First-principles data

Calculations on the reaction Ru(tmm)(CO)3 → C7H5O3Ru* + H* (by C-H scission; Ru(tmm)(CO)3 = tricarbonyl(trimethylenemethane)ruthenium) at a full inhibitor layer of CF3C2H4SH (bound by CF3C2H4SH → C3H4SF3* + ½ H2; 5.7 per nm²), less one molecule per cell, on bare ruthenium(0001) (1.57 nm² cell) with r2SCAN+rVV10 (remark: the inhibitors move aside, over an unknown barrier; the reference layer relaxed to a lower form) yield a Bader net atomic charge of the reacting Ru at the saddle point of 0.16 e, a Bader net atomic charge of the reacting C at the saddle point of -0.28 e and a Bader net atomic charge of the reacting H at the saddle point of -0.06 e.
With transition-state theory on HSE06-D3(BJ)//r2SCAN+rVV10, we obtain for the reaction [C6H6N]* + Ru(tmm)(CO)3 → [C6H6N]Ru(tmm)(CO)2* + CO (Ru(tmm)(CO)3 = tricarbonyl(trimethylenemethane)ruthenium) at a full inhibitor layer of aniline (bound by aniline → C6H6N* + H*; 1.7 per nm²) on bare amorphous HfO2 (1.19 nm² cell, gas at 10 Pa) (remark: not checked against measurements; an unconfirmed saddle; one patch of a glass that a learned potential made; with estimated vibrations) a base-10 logarithm of the unimolecular rate constant from the adsorbed state in s⁻¹ at 250 °C of -9.0.
With r2SCAN+rVV10, we obtain for the reaction Al(iBu)3 → C12H26Al* + H* (by C-H scission; Al(iBu)3 = triisobutylaluminium) at a full inhibitor layer of aniline (bound by aniline → C6H6N* + ½ H2; 5.4 per nm²), less one molecule per cell, on bare copper(111) (1.48 nm² cell) (remark: not checked against measurements) a ΔE‡ relative to the separated reactants of 0.94 eV, a barrier height measured from the adsorbed state of 1.60 eV, a ΔETS, inhibited minus uninhibited surface, each at its best site of 1.87 eV and an E(adsorbed products) − E(separated reactants) of 0.39 eV.
Calculations on the reaction C2H5S* → C2H5* + S* at a full inhibitor layer of diethyl disulfide (bound by Et2S2 → 2 C2H5S*; 2.7 per nm²) on bare W(110) (1.48 nm² cell) with transition-state theory on rev-vdW-DF2//r2SCAN+rVV10 (remark: r2SCAN+rVV10 missed its lab check on layers' densities and losses; the products may lie far above their lowest places; with estimated vibrations) yield a log10 kr (reverse reaction, kr in s⁻¹) at 250 °C of 3.7.